Computed values

When the reaction SiH2Cl* + H* → SiH2* + HCl(g) (elimination from an adsorbed fragment; the group's Cl leaves with the other site's H, and its Si atom bonds to that site) at two neighbouring rebonded atoms at a step's foot (Si-SiH2Cl and Si-H) on otherwise H-passivated Si(001)-2×1 surface with rebonded SB steps (4.73 nm² cell) is calculated with transition-state theory on r2SCAN+rVV10 (remark: not checked against measurements), the log10(k/s⁻¹) at 400 °C is -7.6, the log10(k/s⁻¹) at 600 °C is -2.9, the log10(k/s⁻¹) at 800 °C is 0.1 and the log10(k/s⁻¹) at 1000 °C is 2.2. We ran transition-state theory on HSE06-D3(BJ)//r2SCAN+rVV10 with a CCSD(T) cluster correction on the reaction H* + H* → H2(g) (recombinative desorption) at two bonded surface atoms (Ge-H and Ge-H) on (110) face of germanium capped with hydrogen atoms (1.36 nm² cell) (remark: r2SCAN+rVV10 missed its lab check on barriers) and found that its log10(k/s⁻¹) at 300 °C is -9.3, its log10(k/s⁻¹) at 400 °C is -5.8 and its log10(k/s⁻¹) at 500 °C is -3.3.